{"compound": "hexagonal UPdGe", "space_group": "P-62m", "method": "r2SCAN meta-GGA", "total magnetic moment per atom [Bohr magnetons per atom]": 0.98}
{"compound": "tetragonal CrPt4PdP", "space_group": "P4/mmm", "method": "r2SCAN meta-GGA", "N(E) within ~0.2 eV of EF [states/eV per atom]": 0.703, "spin polarisation in the vicinity of the Fermi level [%]": 77.47, "largest on-site spin moment [μB]": 3.439}